Formula & Symmetry & Case & Method & Remark & Result \\
\hline
alpha-Al2O3 & R-3c & interstitial Fe, net spin 2 μB at charge +4 and 1 μB at charge +3 & r2SCAN & an unsure charge correction; one charge would lose its carrier to a band; such values missed their lab check & relaxation energy (charge +4, from the geometry of charge +3) 0.88 eV; Huang Rhys factor (charge +4, from the geometry of charge +3) 11; effective phonon energy (charge +4, along the +4/+3 configuration coordinate) 71 meV; relaxation energy (charge +3, from the geometry of charge +4) 0.94 eV; Huang Rhys factor (charge +3, from the geometry of charge +4) 11; effective phonon energy (charge +3, along the +4/+3 configuration coordinate) 74 meV \\
HfO2 & Pca21 & Zr on Hf's site, net spin 0 μB at charge 0 and 1 μB at charge -1 & HSE06 & such values missed their lab check & relaxation energy (charge 0, from the geometry of charge -1) 0.99 eV; Huang Rhys factor (charge 0, from the geometry of charge -1) 22; effective phonon energy (charge 0, along the 0/-1 configuration coordinate) 38 meV; effective phonon energy (charge -1, along the 0/-1 configuration coordinate) 33 meV; emission width at 0 K (hole capture at charge -1) 0.54 eV \\